DFT results

[optB88-vdW] tantalum niobium vanadium nitride Ta2Nb2VN5 (space group C2/m, No. 12): density of states within about 0.2 eV of the Fermi level = 0.470 states/eV per atom
[GGA-PBE] tantalum niobium oxide TaNbO5 (space group Pmm2, No. 25), under uniaxial strain of -0.5% in the [001] direction: electron effective mass = 0.60 m_e